PBE0@PBE predicts that rock-salt CsCl (Fm-3m) (at 4 GPa) has a theoretical energy gap of 7.1 eV. Measurements on CsCl (CsCl type, Pm-3m) at ambient pressure find a band gap of 8.3 eV (mostly low-temperature values).
HSE06 predicts that ordered HfS1.5Se0.5 (P3m1) (+1.12% shear strain between [0001] and [11-20]) has a theoretical energy gap of 1.3 eV.